{"compound": "WF6 on F/H-terminated GaN(10-10) (one F atop every surface Ga, one H atop every surface N)", "system": "undissociated, 1.01 molecules/nm²", "method": "r²SCAN+rVV10", "slab deformation energy [eV]": 0.01, "adsorbate strain energy (distortion/interaction analysis) [eV]": 0.03, "adsorbate-surface interaction energy E_int at the adsorbed geometry [eV]": -0.54, "nonlocal dispersion component of E_ads [eV]": -0.27}
{"compound": "oxygen vacancy near the a-ZrO2/a-Al2O3 interface", "system": "d = 5.2 Å from interface 1 into a-Al2O3, local coordination 3 × Al", "method": "HISS", "remark": "one site in one model; a nearby site is lower; a lower state of another sort isn't counted; a lower structure may be missing; the same calculation in HSE06 missed its lab check", "Fermi level above the amorphous ZrO2 VBM at which charge states +2 and 0 have equal formation energy [eV]": 3.20}
{"compound": "oxygen interstitial near the heterointerface of an amorphous Al2O3 film on amorphous In3GaZn2O8", "system": "2.3 Å into amorphous Al2O3 from interface 1, bonded to 2 O at charge +2 and to 1 Al + 1 In + 1 Zn at charge -2", "method": "HSE06", "remark": "one site in one model; its depth differs with its charge", "net spin magnetic moment in charge state +1 [μ_B]": 1, "nearest-neighbor distance of the O atom, to O, charge state +1 [angstrom]": 1.292, "IAO charge on the oxygen atom (q = +1) [e]": -0.19, "maximum Hirshfeld spin moment on a single atom (O), charge state +1 [μ_B]": 0.49}
{"compound": "clean m-ZrO2(-111) surface with an adsorbed W_4 cluster", "system": "lowest-energy structure found, unreacted with the surface", "method": "PBEsol", "remark": "the same calculation in r2SCAN+rVV10 missed its lab check", "E_f/atom, referenced to the bulk metal [eV]": 3.18, "average binding energy per atom of the supported cluster, free-atom reference (positive = bound) [eV]": 5.96}
{"compound": "O vacancy near the amorphous Al2O3/β-Ga2O3(-201) interface", "system": "a-Al2O3 side of interface 2, d = 1.0 Å", "method": "HISS", "remark": "one site in one model; one charge is only metastable; a lower structure may be missing; the same calculation in HSE06 missed its lab check", "thermodynamic transition level ε(+2/+1) relative to the β-Ga2O3 VBM [eV]": 6.01, "thermodynamic transition level ε(+2/0) relative to the β-Ga2O3 VBM [eV]": 5.39}
{"compound": "reaction Ru(chd)(CO)3* → Ru(CO)3* + chd* on Ru(10-15) precovered with 5.9 CO per nm²", "system": "1.69 nm² cell, chd: 1,3-cyclohexadiene", "method": "optB88-vdW//rev-vdW-DF2", "remark": "the same calculation in rev-vdW-DF2 missed its lab check on clean surfaces' barriers; the barrier may be far too high, as the path may not begin at the reactant's lowest pose; DFT didn't follow the whole path", "barrier height from the adsorbed reactant to the transition state [eV]": 1.38}
{"compound": "hexagonal N1 Ta1", "space_group": "P-62m", "system": "point defect Mn_i", "method": "r2SCAN", "remark": "not checked against measurements; may not be converged with the cell's size", "dissolution energy of Mn, referenced to bulk Mn [eV]": 7.35}
{"compound": "hydroxylated α-cristobalite SiO2(101) (single silanols, 4.9 OH/nm²)", "system": "band of the Si-O stretch of O bonded to Ru and Si (one mode per cell) at the reacting site before the step O-Ru(EtCp)* + N2H4 → O-Ru(NHNH2)* + EtCpH (earlier: Ru(EtCp)(dmpd) binds at O-H and loses dmpd as Hdmpd; dmpd = 2,4-dimethylpentadienyl), 1.6 nm² supercell", "method": "r²SCAN+rVV10", "remark": "not checked against measurements", "absolute IR intensity A per cell (E-field perpendicular to the surface) [km/mol]": 190}